Calculated properties

r²SCAN+rVV10 shifted to the HSE06 gap run on CaPb2Br6 (R-3m) finished: onset of direct absorption at 1 per μm = 3.86 eV, calculated onset above band gap = 0.34 eV, onset of direct absorption at 10 per μm = 4.32 eV, direct absorption at 589 nm = 0.00 per μm, efficiency of an ideal solar cell 0.5 μm thick by direct absorption = 0.6 %
r²SCAN+rVV10 shifted to the HSE06 gap run on Rb3PaS8 (I-42m) finished: onset of direct absorption at 1 per μm = 2.79 eV, calculated onset above band gap = 0.10 eV, onset of direct absorption at 10 per μm = 2.92 eV, direct absorption at 589 nm = 0.00 per μm, efficiency of an ideal solar cell 0.5 μm thick by direct absorption = 7.1 %